DFT results

Cu₂O(100) model of the Cu native oxide, with 5.6 bridging OH sites per nm², inhibitor layer of butanethiol (bound by BuSH + OH* → C4H9S* + H2O), 1.43 nm² cell, 0.7 molecules per nm² / r2SCAN+rVV10 / average S-Cu distance in the surface bonds 2.14 Å / mean Bader charge of the largest adsorbed fragment of a molecule -0.36 e / supercell dipole moment change from the uninhibited surface, positive when the positive end points to the vacuum 0.04 e Å